Simulation summary

Task: estimate the vdW-DF result for Al₂SeS (P3̄m1) (remark: doubtful: it includes the strain energy of another functional's geometry).
Answer: ΔEf -1.0 eV/atom

Task: estimate the DFT-PBE result for TiWMo₂S₈ (P3m1) (remark: doubtful: it includes the strain energy of another functional's geometry).
Answer: ΔEf -0.9 eV/atom

Q: What does DFT-PBE give for NaCuAs (P6₃/mmc)?
A: The ΔEf is -0.2 eV/atom.

Task: estimate the DFT (LDA) result for B₃Ta₃N₈ (Pm) (remark: doubtful: it includes the strain energy of another functional's geometry).
Answer: ΔEf -1.0 eV/atom

Q: What does DFT (LDA) give for InGaSe₂ (R3m)?
A: The ΔEf is -0.5 eV/atom.

Task: estimate the DFT-PBE result for Cd₂MnSn₂ (Imma).
Answer: ΔEf 0.2 eV/atom

Task: estimate the SevenNet-l3i5 (machine-learned potential) result for InLi₃S₂ (Cmme).
Answer: ΔEf -0.8 eV/atom

Q: What does PET-OMAD-S (machine-learned potential) give for Pt3Cd3In2 (Pmm2)?
A: The ΔEf is -0.2 eV/atom.

Q: What does optB86b-vdW give for HfZrRe₂Si₂ (Amm2)?
A: The ΔEf is -0.8 eV/atom.

Task: estimate the DFT (LDA) result for B₅N₃As₂ (R3m) (remark: doubtful: it includes the strain energy of another functional's geometry).
Answer: ΔEf -0.3 eV/atom

Task: estimate the PET-OMat-S (machine-learned potential) result for TaNbSi2 (R-3m).
Answer: ΔEf -0.1 eV/atom

Task: estimate the rev-vdW-DF2 result for ScInGaN₃ (P3̄m1) (remark: doubtful: it includes the strain energy of another functional's geometry).
Answer: ΔEf -0.6 eV/atom

Task: estimate the DFT-PBE result for In₂GaP₃ (P3m1) (remark: doubtful: it includes the strain energy of another functional's geometry).
Answer: ΔEf -0.3 eV/atom

Task: estimate the optB88-vdW result for Hf2CS2 (I4/mmm) (remark: doubtful: it includes the strain energy of another functional's geometry).
Answer: ΔEf -1.1 eV/atom

Task: estimate the DFT (LDA) result for lanthanum scandate (LaScO₃) (P3m1).
Answer: ΔEf -3.7 eV/atom

Q: What does PET-OMat-S (machine-learned potential) give for AlIn₃N₄ (Cm)?
A: The ΔEf is -0.3 eV/atom.